First-principles data

RPBE gives Ti on Nb's site in Nb (Im-3m) (remark: the same calculation in PBEsol missed its lab check) an isotropic principal value of the elastic dipole (positive if it expands the crystal) of -0.9 eV.
r2SCAN gives an Al-on-Zr substitution in rocksalt ZrN (No. 225) (remark: not checked against measurements) an isotropic principal value of the elastic dipole (positive if it expands the crystal) of -9.6 eV.
r2SCAN gives a Si-on-P substitution in zincblende InP (No. 216) (most stable geometry for each charge state) an isotropic principal value of the elastic dipole (positive if it expands the crystal) (charge -1, Fermi level at the valence band top) of 1.9 eV.
DD-r2SCAN predicts that the vacancy in diamond cubic Si (most stable geometry for each charge state) has an isotropic principal value of the elastic dipole (positive if it expands the crystal) (charge +2, Fermi level at the valence band top) of -2.3 eV.
HSE06 predicts that a Na interstitial defect in alpha-Ge (most stable configuration on the diffusion path) (remark: the same calculation in r2SCAN missed its lab check) has an isotropic principal value of the elastic dipole (positive if it expands the crystal) (charge +1, Fermi level at the valence band top) of 7.8 eV.
HSE06 predicts that In at a substitutional site in C (No. 227) (most stable geometry for each charge state) has an isotropic principal value of the elastic dipole (positive if it expands the crystal) (charge -1, Fermi level at the valence band top) of 47.8 eV.
HSE06 gives a F interstitial defect in zincblende ZnS (most stable configuration on the diffusion path) (remark: not checked against measurements) an isotropic principal value of the elastic dipole (positive if it expands the crystal) (charge -1, Fermi level at the valence band top) of 3.3 eV.
RPBE predicts that a W-on-Al substitution in β-AlNi (remark: not checked against measurements) has an isotropic principal value of the elastic dipole (positive if it expands the crystal) of 4.4 eV.
RPBE gives Si at a substitutional site in body-centered cubic W (remark: the same calculation in PBEsol missed its lab check) an isotropic principal value of the elastic dipole (positive if it expands the crystal) of -5.8 eV.
RPBE gives a Sb-on-Sc substitution in L12 ScAl3 (remark: not checked against measurements) an isotropic principal value of the elastic dipole (positive if it expands the crystal) of 6.0 eV.
r2SCAN gives the vacancy in Mo (No. 229) (remark: the same calculation in PBEsol missed its lab check) an isotropic principal value of the elastic dipole (positive if it expands the crystal) of -10.1 eV.
HSE06 predicts that a Cu interstitial defect in zincblende AlAs (most stable configuration on the diffusion path) (remark: not checked against measurements) has an isotropic principal value of the elastic dipole (positive if it expands the crystal) (charge +1, Fermi level at the valence band top) of 3.0 eV.
r2SCAN gives a Hf interstitial defect in zincblende SiGe (atomically ordered alloy, minimum-energy site along the migration pathway) (remark: not checked against measurements) an isotropic principal value of the elastic dipole (positive if it expands the crystal) (charge +1, Fermi level at the valence band top) of 9.1 eV.
HSE06 gives a Ti interstitial defect in cubic GaAs (most stable configuration on the diffusion path) (remark: the same calculation in r2SCAN missed its lab check) an isotropic principal value of the elastic dipole (positive if it expands the crystal) (charge +1, Fermi level at the valence band top) of 5.6 eV.
r2SCAN gives a missing N atom in rocksalt TiN (No. 225) (remark: not checked against measurements) an isotropic principal value of the elastic dipole (positive if it expands the crystal) of -0.9 eV.
PBEsol predicts that O on C's site in rock-salt TaC (Fm-3m) (remark: not checked against measurements) has an isotropic principal value of the elastic dipole (positive if it expands the crystal) of 2.7 eV.
r2SCAN gives As on the B site in cubic BAs (No. 216) (most stable geometry for each charge state) (remark: not checked against measurements) an isotropic principal value of the elastic dipole (positive if it expands the crystal) (charge 0) of 16.0 eV.
PBEsol predicts that Pt at a substitutional site in fcc Cu (remark: this method missed its lab check) has an isotropic principal value of the elastic dipole (positive if it expands the crystal) of 4.9 eV.
RPBE predicts that Sc on Ni's site in Ni (Fm-3m) (remark: this method missed its lab check) has an isotropic principal value of the elastic dipole (positive if it expands the crystal) of 8.8 eV.
RPBE gives Ir on Co's site in fluorite-type CoSi2 (Fm-3m) (remark: not checked against measurements) an isotropic principal value of the elastic dipole (positive if it expands the crystal) of 8.5 eV.
HSE06 gives an O-on-C substitution in 3C-SiC (No. 216) (most stable geometry for each charge state) (remark: not checked against measurements) an isotropic principal value of the elastic dipole (positive if it expands the crystal) (charge +1, Fermi level at the valence band top) of -1.6 eV.
DD-r2SCAN gives Fe on B's site in BN (F-43m) (in its lowest form at each charge) (remark: not checked against measurements) an isotropic principal value of the elastic dipole (positive if it expands the crystal) (charge +1, Fermi level at the valence band top) of 19.2 eV.
HSE06 predicts that an Al-on-Mg substitution in rocksalt MgO (most stable geometry for each charge state) (remark: not checked against measurements) has an isotropic principal value of the elastic dipole (positive if it expands the crystal) (charge +1, Fermi level at the valence band top) of -3.6 eV.
PBEsol gives In at a substitutional site in fcc Au (remark: this method missed its lab check) an isotropic principal value of the elastic dipole (positive if it expands the crystal) of 3.7 eV.
r2SCAN gives Ga at a substitutional site in Ag (No. 225) (remark: the same calculation in PBEsol missed its lab check) an isotropic principal value of the elastic dipole (positive if it expands the crystal) of -1.0 eV.
HSE06 gives a La-on-Ca substitution in fluorite CaF2 (most stable geometry for each charge state) (remark: not checked against measurements) an isotropic principal value of the elastic dipole (positive if it expands the crystal) (charge +1, Fermi level at the valence band top) of 5.2 eV.
RPBE gives Y at a substitutional site in fcc Ir (No. 225) (remark: the same calculation in PBEsol missed its lab check) an isotropic principal value of the elastic dipole (positive if it expands the crystal) of 17.7 eV.
RPBE gives a F interstitial defect in fcc Al (most stable configuration on the diffusion path) (remark: the same calculation in PBEsol missed its lab check) an isotropic principal value of the elastic dipole (positive if it expands the crystal) of 7.0 eV.
RPBE gives a Re-vacancy complex in face-centered cubic Rh (most stable configuration on the diffusion path) (remark: a rival form or path lies close; the same calculation in PBEsol missed its lab check) an isotropic principal value of the elastic dipole (positive if it expands the crystal) of -6.5 eV.
PBEsol gives an As-on-Si substitution in fluorite-type NiSi2 (remark: not checked against measurements) an isotropic principal value of the elastic dipole (positive if it expands the crystal) of 5.1 eV.
HSE06 gives the Ga self-interstitial in zincblende GaP (No. 216) (most stable geometry for each charge state) (remark: not checked against measurements) an isotropic principal value of the elastic dipole (positive if it expands the crystal) (charge +3, Fermi level at the valence band top) of 13.5 eV.
RPBE gives Li at a substitutional site in α-Ta (remark: the same calculation in PBEsol missed its lab check) an isotropic principal value of the elastic dipole (positive if it expands the crystal) of -3.4 eV.